Calculated properties

r2SCAN predicts that the (100) surface of In2Al3P2As3 (space group C2) (13.6 Å film) has a surface energy of 1.11 J/m².